DFT results

a CoSi(100) (P213)/ZnSe(110) (F-43m) Schottky contact was studied in r²SCAN+rVV10 with HSE06 band edges (remark: this method failed a lab check: a barrier's change between two metals on one substrate), where its barrier height ΦBn equals 1.06 eV and its barrier height ΦBp equals 1.29 eV. an InTe(111) (Fm-3m)/MgB4(100) (Pnma) Schottky contact was studied in r²SCAN+rVV10 with HSE06 band edges (remark: this method failed a lab check: a barrier's change between two metals on one substrate), where its barrier height ΦBn equals 1.34 eV and its barrier height ΦBp equals -0.67 eV. Ta3Pb on amorphous Al2O3 was studied in r²SCAN with HSE06 band edges (remark: a learned potential made the glass; doubtful), where its barrier height ΦBp equals 4.061 eV. Within r2SCAN, ZnSe(110) contacted by Au3Cu is found to have an interfacial energy γ of 0.93 J m-2. P4/mbm V3B2(100) on Pnnm FeP2(001) was studied in r²SCAN+rVV10, where its d_min (film–substrate) equals 1.96 Å and its potential step due to the interface dipole equals -1.27 eV. C2/m Nb2Se(001) on I4/mmm Na2HgO2(001) was studied in r²SCAN+rVV10 (remark: this method failed a lab check: work of separation), where its work of separation equals 1.60 J m-2. Within HSE06 + spin-orbit coupling, the GaAsSb (Sb fraction 0.25)/InGaAs (In fraction 0.4375) interface, (001) orientation, at the in-plane lattice constant of InP is found to have a band offset CBM(second layer) − CBM(first layer) of -0.247 eV, a band offset VBM(first layer) − VBM(second layer) of 0.275 eV, a calculated bandgap of the first layer of 0.600 eV and a calculated bandgap of the second layer of 0.627 eV. Tl(0001)/rock salt-structured TaN(001) was studied in r²SCAN+rVV10, where its Young contact angle θY equals 0 ° and its interfacial distance equals 2.74 Å. crystalline W3HfC4 on amorphous Al2O3, with 4.5 interfacial O atoms per nm² was studied in r2SCAN (remark: a learned potential made the glass), where its separated-electrode WF equals 5.060 eV. Within r²SCAN with HSE06 band edges, Si(110) contacted by Mo3Si, with Sb segregation (remark: this method failed its lab check) is found to have a barrier height ΦBn of 0.39 eV and a barrier height ΦBp of 0.73 eV. Within r²SCAN+rVV10 with HSE06 band edges, a Ca3VN3(100) (Cmcm)/SrSb2O6(10-12) (P-31m) junction is found to have a band offset VBM(film) − VBM(substrate) of 4.33 eV and a band offset CBM(film) − CBM(substrate) of 1.38 eV. Cmcm TaB(010) on Amm2 BaTiO3(100) was studied in r²SCAN+rVV10 (remark: this method failed a lab check: work of separation), where its work of separation equals 3.27 J m-2. TiO2(101) (I41/amd) with a ZnS(110) (F-43m) overlayer was studied in r²SCAN+rVV10, where its work of separation equals 1.00 J m-2, its d_min (film–substrate) equals 1.99 Å and its potential step due to the interface dipole equals 0.31 eV. Within r²SCAN with HSE06 band edges, AlAs(001) contacted by Y3Ge5 (remark: this method failed a lab check: a barrier's change between two contacts on one III–V crystal; this method failed a lab check: a barrier's change between two nitrides or other such compounds on Si or Ge) is found to have a barrier height ΦBn of 0.64 eV and a barrier height ΦBp of 1.36 eV. β-Ga2O3(001) contacted by RuSb was studied in r2SCAN, where its interfacial energy γ equals 1.64 J m-2. Si3Ge(112) (P-4m2) [diamond structure (110)] with a FeCo(110) (Pm-3m) overlayer was studied in r²SCAN+rVV10 (remark: this method failed a lab check: work of separation), where its work of separation equals 3.56 J m-2. Within r²SCAN with HSE06 band edges, NiPd on amorphous HfO2 (remark: a learned potential made the glass; doubtful) is found to have a barrier height ΦBp of 3.246 eV. crystalline W3TiN4 on amorphous ZrO2, with 7 interfacial O atoms per nm² was studied in r²SCAN with HSE06 band edges (remark: a learned potential made the glass; doubtful), where its barrier height ΦBp equals 3.112 eV. Within r²SCAN+rVV10 with HSE06 band edges, WSeTe/PdS2 bilayer (remark: this method failed a lab check: barrier for holes) is found to have a band offset VBM(bottom layer) − VBM(top layer) of -1.477 eV. Within r²SCAN with HSE06 band edges, 6H-SiC(000-1) contacted by Ta3Sn (remark: this method failed its lab check) is found to have a barrier height ΦBn of 1.44 eV and a barrier height ΦBp of 1.47 eV. Within r²SCAN+rVV10, Ni(110) (Fm-3m) with a LaOBr(001) (P4/nmm) overlayer (remark: this method missed its lab check) is found to have a film electronic permittivity (out-of-plane) of 4.27. Within r²SCAN+rVV10 with HSE06 band edges, Pd(111)/YAlO3(100) is found to have a barrier height ΦBn of 3.87 eV. Within HSE06 + spin-orbit coupling, Al0.375Ga0.625P/Al0.9375Ga0.0625P on AlP(110) is found to have a band offset CBM(second layer) − CBM(first layer) of -0.332 eV, a band offset VBM(first layer) − VBM(second layer) of 0.355 eV, a calculated bandgap of the first layer of 2.226 eV and a calculated bandgap of the second layer of 2.248 eV. Within r²SCAN with HSE06 band edges, InGaAs2(001) contacted by MoPt2Si3 (remark: this method failed its lab check) is found to have a barrier height ΦBn of 0.02 eV and a barrier height ΦBp of 0.50 eV.